Crystal & Space group & Case & Theory & Remark & Result \\
\hline
monoclinic HfO2 & P21/c & Fe on Hf's site, charge -1, 5 unpaired electrons, no free-carrier scattering, averaged over directions & r2SCAN + T-matrix and Boltzmann transport & this method missed its lab check on dopants that give free carriers; the defect's scattering is probably a little low; leaves out scattering by the defect's spin or reorientation; the host's anharmonic force constants fit less well than usual & lattice thermal conductivity at 300 K (1e17 defects/cm³) 13.0 W/(m K); lattice thermal conductivity at 300 K (1e18 defects/cm³) 13.0 W/(m K); lattice thermal conductivity at 300 K (1e19 defects/cm³) 12.9 W/(m K); lattice thermal conductivity at 300 K (1e20 defects/cm³) 11.6 W/(m K); lattice thermal conductivity at 300 K (1e21 defects/cm³) 7.05 W/(m K) \\
CH3OH adsorbed on Ru(0001) precovered with 1.3 PhEt per nm² & - & 1.59 nm² cell, PhEt: ethylbenzene & rev-vdW-DF2 & this method missed its lab check on clean surfaces & adsorption energy (negative if bound) -0.62 eV \\
low-density amorphous InGaZnO$_4$ (5.24 g/cm³) & - & In atom (neighbours O at 2.06, 2.08, 2.16, 2.16 and 2.23 Å; nearest metal In at 3.21 Å; 4.41 Å from the defect) at an O vacancy (charge +1; the missing O was bonded to 1 In and 2 Zn; nearest metals Zn at 2.0 Å, In at 2.2 Å, Zn at 2.9 Å, Ga at 3.1 Å and Ga at 3.3 Å) & HSE06 on r2SCAN geometries & a learned potential made the glass; it may ionize in a larger cell; this form is never the stable one in HSE06 & net s spin on the atom (in its PAW sphere) 0.009 electrons; net p spin on the atom (in its PAW sphere) 0.000 electrons; net d spin on the atom (in its PAW sphere) 0.000 electrons \\
Mo (molybdenum) & No. 229 & suspended (111)-oriented film, 0.73 nm in thickness,, 8 atomic layers, with 5.8 N atoms/nm² adsorbed in an ordered layer on the top face, 300 K, current along [1-21] & RPBE on rescaled r2SCAN geometries & not checked against measurements & ballistic conductance per width (Fermi level shifted by -0.2 eV) 6.26 G₀/nm; ballistic conductance per width (Fermi level shifted by -0.1 eV) 5.96 G₀/nm; ballistic conductance per width (Fermi level shifted by +0.1 eV) 3.97 G₀/nm; ballistic conductance per width (Fermi level shifted by +0.2 eV) 5.10 G₀/nm \\